Crystal & Space group & Method & Formation energy per atom [eV per atom] \\
\hline
Ga$_3$S$_4$ & No. 227 & r2SCAN & -0.6 \\
NbPd$_7$ & No. 12 & r2SCAN & -0.3 \\